Computed values

1. HfZr<sub>3</sub>Ge<sub>2</sub>N<sub>2</sub> in P3m1, No. 156, keeping the HfZr<sub>3</sub>Sn<sub>2</sub>N<sub>2</sub> lattice: DFT (r2SCAN) mean nearest-neighbour (NN) spacing 2.476 angstrom, mean Ge-site bond distance (CN = 12) 3.153 angstrom
2. VMoPd in P4/nmm, No. 129: DFT (r2SCAN) calculated electronic band gap 0.00 eV
3. bismuth ferrite in R-3c, No. 167: vdW-DF2 (remark: doubtful) ΔE<sub>f</sub> -1.39 eV per atom
4. NbRuNiCu in Pmmm, No. 47: HSEsol calculated electronic band gap 0.00 eV
5. BaInGa<sub>3</sub> in I-4m2, No. 119, (001) biaxial strain, ε = +1%: hybrid DFT (HSE06) lowest ω<sub>opt</sub>(Γ) (< 0 if imaginary) 34.91 cm⁻¹
6. BaCd<sub>2</sub> in Fd-3m, No. 227, keeping the BaIn<sub>2</sub> lattice: DFT (PBEsol) DOS within ~0.2 eV of E<sub>F</sub> 0.983 states/eV per atom, free-carrier plasma energy averaged over all directions 4.054 eV, mean ρ<sub>0</sub> × λ over crystal directions 12.96 10⁻¹⁶ Ω m²
7. W<sub>2</sub>PtPd<sub>3</sub> in Pmm2, No. 25: DFT (PBEsol) elastic Debye temperature θ<sub>D</sub> 381.4 K
8. Fe2CoZn in P4mm: DFT (PBEsol) elastic tensor component C<sub>12</sub> 165.0 GPa, elastic tensor component C<sub>13</sub> 168.1 GPa, elastic tensor component C<sub>33</sub> 228.7 GPa, elastic tensor component C<sub>44</sub> 126.7 GPa, largest local magnetic moment (spin contribution) 2.534 Bohr magnetons, Poisson's ratio (Hill) 0.354